Simulation summary

Task: estimate the HISS result for trigonal CCrGaV (P3̄m1).
Answer: theoretical band gap 0.00 eV

Q: What does r2SCAN+rVV10 give for tetragonal GeNi₉Pt₂ (I4/mmm) (ordered, space group I4/mmm, 67% unlike pairs)?
A: The theoretical band gap is 0.00 eV.